First-principles data

Within r²SCAN, ScZrMn3Ga in P63mc is found to have a bulk modulus B of 83 GPa.
Within derived from the RPA on formation and cohesion (on r2SCAN's orbitals), monoclinic S3Sn in P21/m, No. 11 is found to have a formation energy per sulfur atom in the random phase approximation of -0.48 eV.